Calculated properties

* MnCN2 in R-3m, (10-14) surface, ending in N over MnC, from the bulk band edges: r2SCAN electron affinity 3.25 eV
* 51R-SiC(10-11) slab, terminated by SiC over SiC, SiC, SiC and Si9C9, from the bulk band edges: HSE06 electron affinity 3.37 eV; vs expt.: SiC (phase not stated): electron affinity = 4 eV
* K2SnCl4·H2O in Pnma, (011) surface, ending in K over ClH, from the bulk band edges: HSE06 electron affinity 1.44 eV
* CaSnO3 in Imma, (101) surface, ending in Ca over 2 O, from the bulk band edges: r2SCAN electron affinity 2.10 eV
* TlPrMo2O8(100) slab in P4/nnc, terminated by 2 O over 2 O and TlPrMo2, from the bulk band edges: HSE06 (remark: 4f levels left out) electron affinity 3.43 eV
* KY2CuS4(130) slab in Cmcm, terminated by half a layer of Cu over K, from the bulk band edges: r2SCAN electron affinity 3.09 eV
* Gd3BiO7(010) slab in P-1, terminated by 3 O over Gd, from the bulk band edges: HSE06 electron affinity 3.95 eV
* SrAlO(BO3) in Pccn, (110) slab, terminated by O over O, from the bulk band edges: r2SCAN electron affinity 2.46 eV
* ZnAlON(010) slab in Pmc2_1, terminated by O over Al, from the bulk band edges: r2SCAN electron affinity 3.21 eV
* BaSrLaBiO6 in P-1, (001) surface, ending in O over BaSr, O and 2 O, from the bulk band edges: HSE06 electron affinity 1.59 eV
* Rb2UO2Cl4·2H2O(001) slab in P-1, terminated by OH over ClH, from the bulk band edges: r2SCAN electron affinity 5.11 eV
* Ca5Ga6O14(100) slab in Cmc2_1, terminated by CaGa2O4 over 2 O, from the bulk band edges: r2SCAN electron affinity 3.23 eV
* GaAl3P4 in P-43m, (110) surface, ending in Al2P2 over GaAlP2, from the bulk band edges: HSE06 electron affinity 3.76 eV
* C26H24MnN6O2S2(001) slab in P-1, terminated by half a layer of Mn over H, CN, N, C, C2H and HN, from the bulk band edges: r2SCAN+rVV10 electron affinity 3.41 eV
* SrMo3O6(PO4)2(10-1) slab in P2_1/m, terminated by O over MoO3, from the bulk band edges: HSE06 electron affinity 3.77 eV
* rhombohedral FeF3(01-12) slab in R-3c, terminated by half a layer of F over F and Fe, from the bulk band edges: r2SCAN+U electron affinity 6.66 eV
* BaS3(010) slab in P2_12_12, terminated by half a layer of S over S, from the bulk band edges: HSE06 electron affinity 4.27 eV
* LaAsO4(001) slab in I4_1/a, terminated by 2 O over LaAs, from the bulk band edges: r2SCAN electron affinity 2.50 eV
* NaGe3P3(010) slab in Pmc2_1, terminated by NaP over Ge, from the bulk band edges: r2SCAN electron affinity 3.25 eV
* Ge8Te7Se(11-20) slab in R3m, terminated by Ge over Ge2Te4, from the bulk band edges: HSE06 electron affinity 4.10 eV
* Na3OCl(210) slab in Pm-3m, terminated by Na2O over NaCl, from the bulk band edges: HSE06 electron affinity 1.23 eV
* AgSiF5(010) slab in C2/c, terminated by 2 F over Ag, from the bulk band edges: HSE06 electron affinity 3.17 eV
* Mg2FeTeO6 in P1, (001) surface, ending in Mg over 3 O and Te, from the bulk band edges: HSE06 electron affinity 2.54 eV
* BaLaAuTe3(130) slab in Cmcm, terminated by Au over BaTe, from the bulk band edges: r2SCAN+rVV10 electron affinity 3.04 eV
* Sr4RhO6(02-21) slab in R-3c, terminated by O over Sr2O (out of Sr2O2) and O, from the bulk band edges: HSE06 electron affinity 2.38 eV
* Zr2Ru3Sb2(01-12) slab in R3m, terminated by half a layer of Ru over 2 Sb, from the bulk band edges: r2SCAN electron affinity 3.74 eV
* Rb2BiMoO4(PO4) in Ibca, (011) slab, terminated by Rb over BiO, from the bulk band edges: r2SCAN electron affinity 1.62 eV
* Sr2Cu(PO4)2(20-1) slab in C2/m, terminated by Sr over O, from the bulk band edges: r2SCAN electron affinity 3.05 eV
* Rb2Pt3S4 in Fmmm, (001) surface, ending in Rb over 2 S, from the bulk band edges: r2SCAN+rVV10 electron affinity 1.93 eV
* BaCuSeF in P4/nmm, (101) surface, ending in Se over CuF, from the bulk band edges: r2SCAN electron affinity 2.11 eV
* Ge4TeSe3(110) slab in Pmn2_1, terminated by Se over Ge, from the bulk band edges: HSE06 electron affinity 3.90 eV
* MgCdZn2O4(110) slab in I-42m, terminated by O over 2 Zn, from the bulk band edges: r2SCAN electron affinity 5.10 eV